Q: What does HISS give for a V_O–NH complex near the a-HfO₂/monolayer WS₂ interface (1.1 Å into the amorphous HfO2 from interface 1) (remark: one site in one model; shallow levels aren't counted; the passivant doesn't stay bonded at the defect)?
A: The stable charge with the Fermi level at the VBM of monolayer WS2 is 2 e and the stable charge with the Fermi level at the CBM of monolayer WS2 is 0.00 e.